Calculated properties

Within HSE06@PBE, a sheet of HfSn2S5Se (space group Cm) (1 layer) is found to have a theoretical band gap of 1.54 eV.
Within MACE-MPA-0 (machine-learned potential), AlGaNP (space group #25) is found to have a VRH shear modulus G of 44.62 GPa, a Hill Young's modulus E_H of 116.6 GPa, a VRH Poisson's ratio of 0.307 and a Vickers hardness H_V from an empirical formula of 6.737 GPa.
Within DFT-PBEsol, Sb at the P position (site 3 of 4) in AlAsGaP (space group #6) (sublattice concentration 1/12) is found to have a theoretical width of the largest electronic gap close to E_F of 1.055 eV and a theoretical E_gap (HOMO-LUMO) of 1.055 eV.
HgSe₂Zn (space group #156) was studied in Stillinger-Weber (force field), where its volume equals 25.3 Å^3/atom.
Pb₂S₃SeSn₂ (space group #139) was studied in PET-OMAD-S (machine-learned potential), where its VRH shear modulus G equals 24.71 GPa, its Hill Young's modulus E_H equals 64.24 GPa and its highest Gamma-point phonon wavenumber of the calculated cell equals 203.9 cm-1.
Within PW91, the (101̄1) surface of Li₂N₂Sn (space group #164) (d_slab = 10.1 Å) is found to have an electron affinity χ of 2.66 eV.
Within DFT-PBE, a (112̄0)-cut slab of AgCd (~8 Å thick, outermost Ag replaced by Au) is found to have a WF of 4.26 eV.
Within DFT-r2SCAN, a neutral missing Ni atom in Co₂FeNi (space group #156) (cell size N_atoms = 36) is found to have a mean radial shift ⟨Δr⟩ of the defect's first neighbours (negative if inward) of -0.021 Å and a maximum host-atom displacement of 0.048 Å.
A neutral Hf-on-Sn antisite in HfSnS4 (space group P-3m1) (24-atom cell) was studied in DFT-HSE06, where its theoretical width of the largest electronic gap close to E_F equals 1.231 eV and its theoretical E_gap (HOMO-LUMO) equals 1.231 eV.
zinc-blende AlAs (space group #216) was studied in DFT (LDA) (remark: doubtful: it includes the strain energy of another functional's geometry), where its ΔE_f equals -0.46 eV atom⁻¹. As measured, it has a formation enthalpy of -120 kJ/mol, or -0.6 eV/atom.
The (010) surface of HfZrH4 (space group C2/m) (3.5 Å film) was studied in PET-OMat-S (machine-learned potential), where its surface energy per unit area equals 1.43 J/m^2.
Within revPBE, Br at the Te position (7-fold site) in Rh₃Te₂ (space group #63) (25% Br substitution) is found to have a DOS within ~0.4 eV of E_F of 0.710 states/eV per atom.
The (112̄0) surface of CdMgTe₂ (space group #156) (d_slab = 9.1 Å) was studied in PET-OMat-S (machine-learned potential), where its surface energy per unit area equals 0.22 J/m^2.
A freestanding sheet of Hf₂Se₆V (space group #12) (1 monolayer) was studied in PBE+D3(BJ), where its magnetic moment equals 0.13 μB per atom.
A freestanding sheet of BiSb₃Se₆ was studied in rev-vdW-DF2, where its electron affinity χ equals 5.17 eV.
A neutral S vacancy (site 2 of 4) in Hf3ZrS8 (space group P-3m1) (36-atom cell, from the pure elements) was studied in DFT-PBE (remark: doubtful: it includes the strain energy of another functional's geometry), where its formation enthalpy equals 3.78 eV.
Within DFT-PBEsol, Au₄BiInPd₂ (space group #123) is found to have a DOS within ~0.4 eV of E_F of 0.407 states/eV per atom and an enthalpy of mixing ΔH_mix from the P4/mmm end members Au₂PdIn and Au₂PdBi of 17.91 meV/atom.
Al₂Co₂Ga (space group #156) was studied in DFT-PBEsol, where its ΔE_f equals -0.42 eV atom⁻¹.
Within PBEsol+U, Cu at the Cd position in CdMg₄O₅ (space group #87) (sublattice concentration 1/4) is found to have a net spin magnetic moment per cell of 1 μ_B and a largest single-site spin moment (m_max) of 0.720 μ_B.
Within DFT-r2SCAN, zircon-type AsLuO₄ is found to have a cell parameter a of 6.958 Å and a cell length c of 6.234 Å. As measured, AsLuO4 (I41/amd) has a = 6.952, c = 6.23 Å (zircon).
Ga substituting for Ge in Pd2GeSi (space group Pmn21) (25% Ga) was studied in DFT-PBE, where its cell parameter a equals 3.431 Å, its b equals 5.819 Å, its cell length c equals 6.303 Å, its mean distance between the dopant and its 8 nearest neighbours equals 2.683 Å and its change in average atomic volume equals -0.512 %.
Within DFT-PBEsol, a freestanding sheet of Mn₂P₂SSe₅ (remark: not the ground state) is found to have a mean nearest-neighbour distance of 2.244 Å, a distance between the outermost atomic planes of 3.354 Å, a cell parameter a of 6.164 Å, a b of 10.72 Å, a mean nearest-neighbor distance d_NN(Se) of 2.215 Å and a mean nearest-neighbor distance d_NN(S) of 2.055 Å.
A neutral Cu interstitial defect in F₁₀NaSb₃ (space group #173) (cell size N_atoms = 28) was studied in DFT-PBE, where its maximum host-atom displacement equals 0.866 Å.
Within PBE+D3(BJ), a neutral missing Sn atom in GeMg₂O₆Sn (space group #146) (cell size N_atoms = 40) is found to have a net spin magnetic moment per cell of 4 μ_B and a largest single-site spin moment (m_max) of 0.505 μ_B.
Within PBE+D3(BJ), CdHgCl4 (space group C2/m) is found to have a cell parameter a of 11.88 Å, a b of 3.890 Å, a cell length c of 6.751 Å, a mass per unit volume of 4.929 g/cm³, a mean nearest-neighbour distance of 2.662 Å and a lattice angle β of the conventional cell of 100.8 deg.
A freestanding sheet of Se₃Zr was studied in DFT-r2SCAN, where its electron affinity χ equals 4.71 eV.
Within PBE+D3(BJ), a neutral S interstitial in CMg₂SSr (space group #156) (30-atom supercell, referenced to the pure elements) (remark: doubtful: it includes the strain energy of another functional's geometry) is found to have a formation enthalpy of -0.40 eV.
The (112̄0) surface of HgMgSe₂ (space group #156) (d_slab = 4.3 Å) was studied in MACE-MPA-0 (machine-learned potential), where its surface energy per unit area equals 0.22 J/m^2.
O₄SiTi (space group #31) was studied in SevenNet-l3i5 (machine-learned potential), where its VRH shear modulus G equals 129.9 GPa, its Hill Young's modulus E_H equals 326.3 GPa, its VRH Poisson's ratio equals 0.256, its aggregate compressional wave velocity V_P equals 9.776 km/s, its S-wave velocity of the polycrystalline material equals 5.600 km/s and its Debye temperature (elastic) equals 879.2 K.
Within DFT-PBEsol, the (110) surface of behierite (BO₄Ta) (d_slab = 13.2 Å) is found to have a surface energy per unit area of 1.69 J/m^2.
Within DFT-PBE, the (100) surface of AsNb (space group #109) (d_slab = 5.2 Å) (remark: doubtful: it includes the strain energy of another functional's geometry) is found to have a surface energy per unit area of 2.26 J/m^2.
Within AM05, a neutral missing Nb atom in NbRbSe₃ (space group #6) (cell size N_atoms = 30) (remark: doubtful) is found to have a net spin magnetic moment per cell of 0.445 μ_B and a largest single-site spin moment (m_max) of 0.067 μ_B.